Calculated properties

Task: estimate the PBEsol result for the (100) surface of TaRh2Zn (space group I4/mmm) (4.1 Å film).
Answer: surface energy 2.44 J/m²

Task: estimate the SevenNet-l3i5 (machine-learned potential) result for FeRuPd$_{6}$Ni$_{4}$ (space group C2/m).
Answer: transverse speed of sound in a polycrystal 2.423 km/s and elastic Debye temperature 338.3 K

Q: What does B1WC give for Sr at the Cd position (SrCd) in CdIn$_{2}$O$_{4}$ (space group I4$_{1}$/amd) (on 1 of 4 sublattice sites)?
A: The calculated widest gap near the Fermi level is 2.424 eV and the calculated gap between filled and empty levels is 2.424 eV.

Q: What does r2SCAN+SOC give for LaScAl$_{2}$(110) surface (space group P4/mmm) (d$_{slab}$ = 5.0 Å)?
A: The density of states within about 0.2 eV of the Fermi level is 0.773 states/eV per atom.